{"compound": "TiNbGe₂As₂", "space_group": "P4mm", "method": "DFT-r2SCAN", "Re(ε) at 633 nm": 20, "imaginary dielectric function ε_2(633 nm)": 19}
{"compound": "SrScCu₁₀", "space_group": "Pmmm", "method": "DFT-r2SCAN", "bulk resistivity times mean free path along the axis where the product is largest [×10⁻¹⁶ Ω m²]": 17.6}
{"compound": "NaAgHgBr₄", "space_group": "Imma", "method": "r2SCAN+rVV10", "mean Bader effective charge Q_B of Na [e]": 0.87, "mean Bader effective charge Q_B of Ag [e]": 0.55, "mean Bader effective charge Q_B of Hg [e]": 0.72, "mean Bader effective charge Q_B of Br [e]": -0.53}
{"compound": "CoPt₅", "space_group": "P4/mmm", "method": "DFT-r2SCAN", "intensity reflection coefficient at 450 nm [%]": 68, "intensity reflection coefficient at 550 nm [%]": 72, "intensity reflection coefficient at 633 nm [%]": 74, "intensity reflection coefficient at 650 nm [%]": 74}
{"compound": "VMnRuZn", "space_group": "F4̄3m", "method": "DFT-r2SCAN", "number of electrons in occupied 3d states per Zn atom": 9.9, "Zn 3d-band center vs. E_F (occupied states) [eV]": -7.51}
{"compound": "Ca₃Bi₂Sb", "space_group": "P6₃/mcm", "method": "r2SCAN+rVV10", "L*": 68, "colour parameter a*": 10, "CIELAB b* (+ yellow, − blue)": -3, "C* value in CIELAB color space": 11}
{"compound": "Mg₃ScS₄", "space_group": "I4/mmm", "method": "DFT-HSE06", "computed bandgap energy [eV]": 0.0}
{"compound": "AgBiSF₂", "space_group": "Cmcm", "method": "DFT-r2SCAN", "electron effective mass for density of states calculations [m0]": 0.74, "electron effective density of states (Nc) at 300 K [cm⁻³]": 1.6e+19, "energy difference between the first and second conduction bands [eV]": 0.06, "hole effective mass [m0]": 1.6, "density of states effective mass of holes [m0]": 3.4, "effective density of states in the valence band at 300 K [cm⁻³]": 1.6e+20}